Q: What does bond-order (force field) give for CdZn4Te5 (space group I-4)?
A: The Voigt–Reuss–Hill shear modulus is 20.76 GPa, the E_VRH is 54.90 GPa, the c11 is 75.54 GPa, the c12 is 37.53 GPa, the c13 is 41.41 GPa and the c33 is 71.43 GPa.

Q: What does MACE-MPA-0 (machine-learned potential) give for Cd₂Hg₂SSe₃ (space group #156)?
A: The Voigt–Reuss–Hill shear modulus is 13.16 GPa, the E_VRH is 35.63 GPa, the c11 is 58.15 GPa, the c12 is 34.11 GPa, the c13 is 27.59 GPa and the c33 is 71.93 GPa.

Task: estimate the PET-MAD-S 1.6 (machine-learned potential) result for FrSeO2F (space group P21/m) (remark: doubtful: it relaxed to a cell whose proportions differ from the given one's by over 8%).
Answer: Voigt–Reuss–Hill shear modulus 8.59 GPa, E_VRH 22.12 GPa, Hill-averaged Poisson ratio 0.288, isotropic aggregate VP 2.450 km/s, aggregate shear-wave velocity VS 1.336 km/s and ΘD (elastic) 153.0 K

Task: estimate the DFT-PBEsol result for Cs4H3Br (space group Pmmm).
Answer: Voigt–Reuss–Hill shear modulus 6.44 GPa, E_VRH 16.11 GPa, Hill-averaged Poisson ratio 0.250, isotropic aggregate VP 2.345 km/s, aggregate shear-wave velocity VS 1.354 km/s and ΘD (elastic) 135.2 K

Task: estimate the MACE-MPA-0 (machine-learned potential) result for CoGa₂ (space group #139).
Answer: Voigt–Reuss–Hill shear modulus 46.64 GPa, E_VRH 120.7 GPa, c11 170.1 GPa, c12 46.01 GPa, c13 72.53 GPa and c33 160.2 GPa

Q: What does DFT-PBEsol give for CdSnAsSb (space group #24)?
A: The Voigt–Reuss–Hill shear modulus is 20.15 GPa, the E_VRH is 53.00 GPa and the Hill-averaged Poisson ratio is 0.315.

Q: What does PET-OMat-S (machine-learned potential) give for Hf₅ZrAl₂C₂ (space group #38)?
A: The Voigt–Reuss–Hill shear modulus is 84.46 GPa, the E_VRH is 210.0 GPa, the maximum zone-centre vibrational frequency of the computational cell is 570.9 cm^-1, the mixing energy relative to Zr₃AlC and Hf₃AlC in the Cmcm structure is -0.689 meV per atom, the Hill-averaged Poisson ratio is 0.243 and the isotropic aggregate VP is 4.971 km/s.

Q: What does SevenNet-l3i5 (machine-learned potential) give for MnPt₄Ni₅ (space group #83)?
A: The Voigt–Reuss–Hill shear modulus is 65.24 GPa, the E_VRH is 171.3 GPa, the c11 is 224.8 GPa, the c12 is 98.33 GPa, the c13 is 131.4 GPa and the c33 is 202.6 GPa.

Q: What does SevenNet-l3i5 (machine-learned potential) give for TaNb₃Ni₄Si₄ (space group #6)?
A: The Voigt–Reuss–Hill shear modulus is 80.22 GPa, the E_VRH is 213.0 GPa, the maximum zone-centre vibrational frequency of the computational cell is 394.1 cm^-1, the mixing energy relative to NbNiSi and TaNiSi in the Pnma structure is -1.354 meV per atom, the Hill-averaged Poisson ratio is 0.328 and the isotropic aggregate VP is 6.178 km/s.

Task: estimate the PET-OMat-S (machine-learned potential) result for Y3Ir2Pd (space group Cmmm).
Answer: Voigt–Reuss–Hill shear modulus 39.43 GPa, E_VRH 105.9 GPa and Hill-averaged Poisson ratio 0.342

Q: What does PET-MAD-S 1.6 (machine-learned potential) give for K3Na3AsP2H3 (space group R3)?
A: The Voigt–Reuss–Hill shear modulus is 10.84 GPa, the E_VRH is 27.47 GPa, the maximum zone-centre vibrational frequency of the computational cell is 2218 cm^-1, the mixing energy relative to KNaPH and KNaAsH in the P3m1 structure is 0.501 meV per atom, the Hill-averaged Poisson ratio is 0.267 and the isotropic aggregate VP is 4.183 km/s.

Q: What does PET-MAD-S 1.6 (machine-learned potential) give for ScRhPtSn (space group #119)?
A: The Voigt–Reuss–Hill shear modulus is 45.54 GPa, the E_VRH is 123.6 GPa, the c11 is 194.7 GPa, the c12 is 95.85 GPa, the c13 is 136.9 GPa and the c33 is 179.9 GPa.